First-principles data

bismuth oxysulfide (space group Pnnm) by BEEF-vdW -> atomic volume 19.0 A^3/atom
Br$_2$ClInSr (space group P2$_1$/m), +2.4% (001) biaxial strain by r2SCAN -> a 7.907 Å, cell parameter along the b axis 4.827 Å, length of lattice vector c 9.248 Å, mass density 3.745 g/cm3, mean nearest-neighbor separation 3.045 Å, min. Sr–1NN distance 2.957 Å